With ωB97X-D3(BJ), we obtain for gaseous VCl3(NMe2)⁺ (singlet, cation of: trichloro(dimethylamido)vanadium) a stockholder (Hirshfeld) charge on V of 0.46 e, a Hirshfeld q_min(Cl) of 0.03 e, a highest q_Hirshfeld among the Cl atoms of 0.08 e and a Hirshfeld (stockholder) charge on the dimethylamido moiety of 0.41 e.
With ωB97M-V/C-PCM//B3LYP-D4, we obtain for HF-mediated Ge–Sn bond scission in the GeSn model cluster Ge(OH)3-SnH3 in water (explicit solvation by 3 further H2O, 1 mol dm⁻³ etchant, associative mechanism as an alternative to the lowest route found) (remark: this method missed its lab check; the vibrations don't confirm a saddle) an activation free energy at 25 °C (largest rise from the reactants or any earlier minimum) of 146.0 kJ/mol.
Calculations on oxygen-deficient, aluminum-doped HfO2 in the polar Pca21 structure (compensating vacancies on 3.12% of O sites, dopants on 12.5% of cation sites and filling adjacent cation layers one by one along the c axis) (homogeneous switching, Pca2_1 → Pbcm → Pca2_1 with O crossing the cation planes, stress-free Hf28Al4O62 cell) with DFT (PBEsol) (remark: the same calculation in r2SCAN+rVV10 missed its lab check; real films switch at far lower fields) yield a forward intrinsic coercive field (maximum-slope estimate from the switching path) of 13.3 MV/cm and a homogeneous-switching coercive field from the path's steepest slope, backward of 13.3 MV/cm.
Calculations on interstitial N in B4C [Cm] with r2SCAN with HSE06 band edges (remark: a lower state may be missing; such peaks were too low in GaN) yield a vertical emission energy for radiative electron capture by the 0 state of 2.28 eV.
With hybrid DFT (HSE06), we obtain for a Be(C) center in 4H-SiC [P63mc, #186] (k-type C site, M = 0 μB (q = +2), M = 1 μB (q = +1), metastable structure at q = +1) (remark: it has rearranged away from the named sites; one charge is never the lowest (negative U); such values missed their lab check) a ΔE_rel at q = +2, initial geometry q = +1 of 0.51 eV, a mean number of phonons emitted (Huang–Rhys factor) on relaxing in charge state +2 from the charge +1 geometry of 11, an effective vibrational energy ħΩ of the charge +2 state along the +2/+1 configuration coordinate of 39 meV, a ΔE_rel at q = +1, initial geometry q = +2 of 0.49 eV, a mean number of phonons emitted (Huang–Rhys factor) on relaxing in charge state +1 from the charge +2 geometry of 11 and an effective vibrational energy ħΩ of the charge +1 state along the +2/+1 configuration coordinate of 38 meV.
Calculations on a C(Ge) center in α-quartz GeO2 [P3121, #152] (μi = μi(pure element) for every species) with r2SCAN with HSE06 band edges (remark: not checked against measurements) yield a defect formation energy E^f for a mid-gap Fermi level of 3.12 eV and an energetically most favorable charge state, Fermi level halfway between VBM and CBM of 0.00 e.
With DFT (r2SCAN), we obtain for a Co(Si) center in diamond cubic Si (remark: this charge state isn't settled) a minimum Co–Si interatomic distance in charge state -1 of 2.18 Å and a displacement of Co from the lattice site in charge state -1 of 0.26 Å.
With scalar-relativistic PBE0, we obtain for an isolated He⁰–Br⁰ atom pair (energy: CM frame, scattering: classical, potential: repulsive part, state: lowest found) (remark: not checked against measurements) a diffusion cross section at 100 eV of 1.45 Å², a diffusion cross section at 300 eV of 0.713 Å², a diffusion cross section at 1000 eV of 0.263 Å² and a diffusion cross section at 3000 eV of 0.0938 Å².
With DFT (r2SCAN), we obtain for a B(Si)-Va(O) pair in low quartz (SiO2) (spin magnetic moments of 0 and 1 μB in charge states +1 and 0, respectively, metastable in charge state 0) (remark: such values missed their lab check) a ΔE_rel at q = +1, initial geometry q = 0 of 2.89 eV.
Calculations on Mg on In's site next to a vacancy of In in bixbyite In2O3 [Ia-3] (charge 0, spin 1, on the In site with 6 O at a mean 2.18 Å and the In site with 6 O at a mean 2.19 Å, about C1 symmetry, nucleus: O with 1 O at 1.21 Å, with the most spin) with r2SCAN on HSE06 geometries yield a ¹⁷O CQ of -9.50 MHz and a Voronoi spin population of the atom of 0.915 electrons.
With LAK on r2SCAN geometries, we obtain for an O atom (bonded to 3 In and 1 Ga at 1.84 to 2.19 Å) in a-InGaZnO4 cooled at a rate of 3 × 10¹² K/s (defect-free, melt-quenched sample 3) (remark: such values missed their lab check; a learned potential made the glass) a ¹⁷O quadrupolar coupling constant C_Q of 1.83 MHz.
Calculations on interstitial H (charge 0; as H on metal; nearest metals Zn at 1.8 Å, Zn at 1.8 Å, Zn at 2.6 Å, Zn at 2.7 Å and Zn at 3.1 Å) in amorphous Ga-Zn-O with Ga:Zn = 1:5 with LAK on r2SCAN geometries (remark: not checked against measurements; a learned potential made the glass; the structure isn't a minimum in HSE06; this form is never the stable one in HSE06) yield an overall ESR hyperfine broadening from In, Ga and H nuclei (standard deviation σ) of 10.8 mT, an overall ESR hyperfine broadening from In, Ga and H nuclei (standard deviation σ, single dominant nucleus excluded) of 0.8 mT and a spin participation number divided by the number of atoms in the cell (N ≈ 150) of 0.074.